Computed values

| Formula | System | Method | Remark | Lowest-energy charge state with the Fermi level at the valence-band maximum of orthorhombic Hf0.5Zr0.5O2 [e] | Favored charge state at EF = EC of orthorhombic Hf0.5Zr0.5O2 [e] |
|---|---|---|---|---|---|
| an O vacancy near the interface of orthorhombic Hf0.5Zr0.5O2(100) on amorphous SiO2 | 4.5 Å into the orthorhombic Hf0.5Zr0.5O2 from interface 2, at a site bonded to 1 Hf + 2 Zr | TASK | one site in one model; shallow levels aren't counted | 2 | -2 |